DFT results

| compound | symmetry | system | theory | result |
|---|---|---|---|---|
| orthorhombic Cu<sub>4</sub>Ge<sub>2</sub>Se<sub>3</sub>S<sub>3</sub> | Pmm2, No. 25 | Pmm2-ordered, unlike-pair fraction 50% | DFT-HSE06 | density of states within about 0.4 eV of the Fermi level 0.209 states/eV per atom |
| tetragonal GaInZnCu<sub>4</sub>Mn | P4/mmm, No. 123 | - | WC | net magnetic moment 0.4 μB per atom |
| hexagonal Ir<sub>6</sub>MoNb | P-6m2, No. 187 | under uniaxial strain of +1.6% in the [1-100] direction | DFT-PBEsol | energy relative to the unstrained cell 6.026 meV/atom; uniaxial stress, positive in tension 8.379 GPa |
| MgHgCdTe3 | P3m1 | - | DFT-r2SCAN | formation energy -0.6 eV per atom |
| orthorhombic ordered Cd<sub>0.75</sub>Hg<sub>0.25</sub>Se | Pmm2, No. 25 | - | HSEsol | calculated smallest direct gap 0.942 eV; hole mass (harmonic mean over directions) 0.190 m_e |
| tetragonal AlWZr<sub>2</sub> | P4/mmm, No. 123 | at the lattice parameters of Ti<sub>2</sub>WAl | DFT-r2SCAN | elastic Debye temperature 383.5 K |
| tetragonal AgPt<sub>8</sub> | I4/mmm, No. 139 | - | DFT-r2SCAN | density of states within about 0.2 eV of the Fermi level 1.284 states/eV per atom |
| orthorhombic In<sub>2</sub>BiLaO<sub>6</sub> | Pmn2<sub>1</sub>, No. 31 | (010) in-plane biaxial strain of -0.5% | DFT-r2SCAN | onset of strong absorption (10 per μm) 3.862 eV; reflectance at 589 nm 16.23 %; refractive index at 589 nm 2.349; extinction coefficient at 589 nm 0.000; refractive index at 193 nm 2.286; extinction coefficient at 193 nm 1.399 |